First-principles data

According to binary-encounter-Bethe (BEB) theory on Hartree-Fock orbitals with an ωB97M-V threshold, gaseous AsOI (name: iodooxoarsenic) (remark: not checked against measurements) has an electron-impact ionization rate coefficient (Maxwellian electrons, kT = 2 eV) of 3.7e-16 m³/s, an electron-impact ionization rate coefficient (Maxwellian electrons, kT = 3 eV) of 2.8e-15 m³/s, an electron-impact ionization rate coefficient (Maxwellian electrons, kT = 5 eV) of 1.7e-14 m³/s and an electron-impact ionization rate coefficient (Maxwellian electrons, kT = 10 eV) of 7.8e-14 m³/s.